First-principles data

## HfZr$_{2}$Ti$_{4}$N$_{7}$ (space group R3m), substitutional Pb on the Ti site (PbTi) (site 1 of 4), 25% Pb doping
vdW-DF-cx results
DOS near E$_{F}$ (about ±0.4 eV): 0.278 states/eV per atom

## SrY$_{2}$Ag$_{2}$Al$_{7}$ (space group R-3m)
PBEsol results
DOS near E$_{F}$ (about ±0.4 eV): 0.406 states/eV per atom

## Pt$_{2}$PdAu$_{9}$ (space group P4/mmm), neutral vacancy on the Pt sublattice (VPt), 24 atoms per supercell
r2SCAN results
DOS near E$_{F}$ (about ±0.4 eV): 0.344 states/eV per atom

## FeAlGe (space group I4mm)
r2SCAN results
DOS near E$_{F}$ (about ±0.4 eV): 0.179 states/eV per atom
near-E$_{F}$ spin polarization: 87.53 %
maximum spin magnetic moment on a single atom: 1.310 Bohr magnetons

## Fe$_{7}$CoB$_{4}$ (space group Amm2)
r2SCAN results
DOS near E$_{F}$ (about ±0.4 eV): 0.482 states/eV per atom
near-E$_{F}$ spin polarization: -47.25 %
maximum spin magnetic moment on a single atom: 2.665 Bohr magnetons

## Ta6VMo5C2N6 (space group P4mm), middle pair
HSE06 results
DOS near E$_{F}$ (about ±0.4 eV): 0.357 states/eV per atom

## A15 V$_{3}$Pd (space group Pm-3n), substitutional Ca on the vanadium site (Ca$_{\mathrm{V}}$), 8.33% Ca doping
HSE06 results
DOS near E$_{F}$ (about ±0.4 eV): 0.794 states/eV per atom

## MgAgSe2O6 (space group C2/m), I substituting for Se, 1 in 6
PBEsol results
DOS near E$_{F}$ (about ±0.4 eV): 0.209 states/eV per atom

## Ni3Sn7 (space group Im-3m), neutral Sn-on-Ni antisite, 40-atom cell
r2SCAN results
remark: doubtful
DOS near E$_{F}$ (about ±0.4 eV): 0.447 states/eV per atom

## NbWCo4 (space group P-3m1)
HISS results
DOS near E$_{F}$ (about ±0.4 eV): 0.708 states/eV per atom

## D03 Fe$_{3}$Ga (space group Fm-3m), substitutional Sc on the Ga site (ScGa), 12.5% Sc doping
PBEsol results
DOS near E$_{F}$ (about ±0.4 eV): 0.959 states/eV per atom
near-E$_{F}$ spin polarization: -26.59 %
total magnetic moment per cell: 47.18 Bohr magnetons
maximum spin magnetic moment on a single atom: 2.408 Bohr magnetons

## Sn$_{2}$GeSi$_{2}$ (space group P-1)
PBEsol results
DOS near E$_{F}$ (about ±0.4 eV): 0.107 states/eV per atom

## HfZr$_{2}$Ti$_{3}$N$_{6}$ (space group P2/m), neutral vacancy on the Ti sublattice (VTi) (site 2 of 2), 24 atoms per supercell
PBEsol results
DOS near E$_{F}$ (about ±0.4 eV): 0.334 states/eV per atom

## Cu2InMnSe4 (space group I-42m)
r2SCAN results
DOS near E$_{F}$ (about ±0.4 eV): 0.397 states/eV per atom
near-E$_{F}$ spin polarization: 60.11 %
maximum spin magnetic moment on a single atom: 4.235 Bohr magnetons

## SrPdTe (space group P-6m2)
PBEsol results
DOS near E$_{F}$ (about ±0.4 eV): 0.177 states/eV per atom

## In$_{5}$N$_{2}$PAs$_{2}$ (space group Imm2)
vdW-DF2 results
DOS near E$_{F}$ (about ±0.4 eV): 0.053 states/eV per atom

## Ni5Ge3 (space group P63/mcm), Al substituting for Ge, 1 in 12
HISS results
DOS near E$_{F}$ (about ±0.4 eV): 0.236 states/eV per atom

## La2Rh5B4 (space group Fmmm)
WC results
DOS near E$_{F}$ (about ±0.4 eV): 0.362 states/eV per atom

## Ti$_{2}$TaMoCo$_{8}$ (space group Pmm2), substitutional Sc on the Ti site (ScTi) (next to 12 Co, 2 Ta and 2 Ti), site fraction 1/4
PBEsol results
DOS near E$_{F}$ (about ±0.4 eV): 1.458 states/eV per atom
near-E$_{F}$ spin polarization: -10.13 %
maximum spin magnetic moment on a single atom: 0.416 Bohr magnetons

## Mg$_{11}$YCu (space group C2/m), substitutional Li on the Mg site (LiMg) (next to 1 Cu, 9 Mg and 2 Y), 2.27% Li doping
HSE06 results
remark: doubtful
DOS near E$_{F}$ (about ±0.4 eV): 0.426 states/eV per atom

## YCu2Sb2S2O4 (space group I4/mmm), neutral Sb-on-Cu antisite, 44-atom cell
HSE06+D3(BJ) results
DOS near E$_{F}$ (about ±0.4 eV): 0.163 states/eV per atom

## Fe3Co4 (space group R-3m)
HSE06 results
DOS near E$_{F}$ (about ±0.4 eV): 0.247 states/eV per atom
near-E$_{F}$ spin polarization: -25.72 %
maximum spin magnetic moment on a single atom: 3.218 Bohr magnetons

## Ti$_{6}$CN (space group P-31c), neutral N on the C site (NC), 48 atoms per supercell
r²SCAN+rVV10 results
remark: doubtful: the average over energy may be far from the value at the Fermi level itself, and can even change the other way
DOS near E$_{F}$ (about ±0.4 eV): 0.809 states/eV per atom

## NbVFe2 (space group P4/mmm), neutral Nb vacancy, 32-atom cell
r²SCAN+rVV10 results
remark: doubtful
DOS near E$_{F}$ (about ±0.4 eV): 0.854 states/eV per atom
near-E$_{F}$ spin polarization: 10.37 %
total magnetic moment per cell: 18.82 Bohr magnetons
maximum spin magnetic moment on a single atom: 2.473 Bohr magnetons